Calculated properties

Within r2SCAN, CsLaW2O8 (cesium lanthanum double tungstate) [No. 164] is found to have an electronic permittivity of 2.67, a lowest optical vibration at Γ of 34 cm⁻¹ and a highest vibration at Γ, with the longitudinal shift of 986 cm⁻¹.
Within r2SCAN, SrB2C2 [No. 140] is found to have an electronic permittivity of 11.69, a lowest optical vibration at Γ of 146 cm⁻¹ and a highest vibration at Γ, with the longitudinal shift of 1248 cm⁻¹.
NaAs3F10 [P63] was studied in r2SCAN, where its electronic permittivity equals 2.24, its lowest optical vibration at Γ equals 41 cm⁻¹, its highest vibration at Γ, with the longitudinal shift equals 684 cm⁻¹ and its mean frequency of the polar vibrations equals 102 cm⁻¹.
Ca4BiSbO [No. 107] was studied in r2SCAN, where its electronic permittivity equals 8.12, its lowest optical vibration at Γ equals 71 cm⁻¹, its highest vibration at Γ, with the longitudinal shift equals 375 cm⁻¹ and its mean frequency of the polar vibrations equals 130 cm⁻¹.
Zr3SiO8 [No. 121] was studied in r2SCAN, where its electronic permittivity equals 4.62, its lowest optical vibration at Γ equals 131 cm⁻¹, its highest vibration at Γ, with the longitudinal shift equals 926 cm⁻¹ and its mean frequency of the polar vibrations equals 201 cm⁻¹.
LiBeBr3 [No. 136] was studied in r2SCAN, where its electronic permittivity equals 2.86.
MgBeF4 [No. 63] was studied in r2SCAN, where its electronic permittivity equals 1.92.
Within r2SCAN, K3NaNi2Se4 [No. 25] is found to have an electronic permittivity of 6.03.